Q: What does PBEsol ΔSCF on r2SCAN+rVV10 geometries give for a surface Co atom (bonded to H and 9 Co, and to N of the adsorbate; 0.2 Å above the adsorbate-free surface's top heavy atom) beside the adsorbed product of the step NH3 → NH2* + H* (NH3 dissociates at a bond to H) on bare Co(0001) slab (adsorption density 1.19 nm⁻²) (remark: the product may have lower forms; about the mean of a spin-split line)?
A: The Co 2p3/2 chemical shift referenced to the substrate's own Co 2p3/2 line is -0.09 eV.

Task: estimate the harmonic transition-state theory on r2SCAN+rVV10//rev-vdW-DF2 result for O2* → 2 O* on Cp-precovered Rh(211) (1.7 Cp/nm²) (surface cell area 1.78 nm²) (remark: the same calculation in rev-vdW-DF2 missed its lab check on clean surfaces' barriers; the search may have missed a lower arrangement of the layer; any barrier to entering the layer is left out; the slab's lower magnetic state isn't used).
Answer: log₁₀ of the reaction probability per gas-surface collision at 300 °C, without blocking by the layer 0.0

Task: estimate the ωB97M-V/SMD//B3LYP-D4 result for the intermediate of the In(NH2)2(NH3)-NHIn(NH2)2(NH3) + HCl reaction (InN cluster model, In–N cleavage, in water) (3 further explicit waters, etchant at 1 mol/L, its parts already together, a path on which the metal first binds the new group; at this point: with the bond whole and a new group other than water on the metal).
Answer: In(central)–N(leaving) Wiberg index 0.42, intrinsic atomic orbital partial charge on the central indium atom 1.38 e and partial charge on the leaving nitrogen from intrinsic atomic orbital analysis -1.01 e

Task: estimate the rev-vdW-DF2//r2SCAN+rVV10 result for the etch step (*Si)GeF3 + HF(g) → *SiH + GeF4(g) (HF breaking the last Ge-Si back bond; once the site has reacted with 2 F2) on Si0.5Ge0.5(100)-2×1 with one F saturating the dangling bond of each dimer atom (at the Ge that starts bonded to F at 1.70, F at 1.76, F at 1.76, F at 2.27 and Si at 2.37 Å, whose 2.37 Å bond breaks, 1.22 nm² cell) (remark: r2SCAN+rVV10 missed its lab check on barriers; one random arrangement of the alloy).
Answer: activation energy E_a with respect to the adsorbed reactant state 1.90 eV, E_TS (relative to separated reactants) 1.61 eV and overall activation energy (maximum energy rise from any state to any later state, desorption included) 1.90 eV

Task: estimate the optB88-vdW//rev-vdW-DF2 result for the reaction Al(C2H5)Cl2* → AlCl2* + C2H5* on Al/Ru-terminated RuAl(110) (remark: the same calculation in rev-vdW-DF2 missed its lab check).
Answer: energy barrier for the surface reaction from the adsorbed initial state 0.45 eV and energy of the activated complex relative to the reactant in the gas phase -1.90 eV

Task: estimate the RPBE ΔSCF on r2SCAN+rVV10 geometries result for a C atom (bonded to H, 2 C and Ru; one of 5 alike) of intact adsorbed RuCp2 on bare (010) surface of NiSi (space group Pnma, b < a and b < c) (adsorption density 0.89 nm⁻²) (remark: its lab check passed, but had no case like this; the thin slab distorts; the surface is metastable, as it has a lower form; partly dissociated, with a bond stretched by over 18%).
Answer: C 1s binding energy (referenced to the Fermi level, calibrated to one measured line) 284.88 eV

Q: What does rev-vdW-DF2 give for the band of the symmetric N-H stretch of NH2 bonded to two Mo (2 modes per cell) at the reacting site after the step N2H4 → NH2* + NH2* (N2H4 dissociates at its N-N bond) on bare molybdenum (110) substrate (cell area 1.1 nm²) (remark: the product may have lower forms)?
A: The ⟨d⟩ of the stretching bonds is 1.027 Å.

Task: estimate the LDA on PBEsol geometries result for non-crystalline Ni72Al18O10 (melt-quenched, collinear ferromagnetic initialisation) (remark: its elements have begun to separate, so it may depend on the cell's size; a learned potential made the glass).
Answer: mean local moment magnitude 0.17 Bohr magnetons and largest magnitude of a site magnetic moment 0.52 Bohr magnetons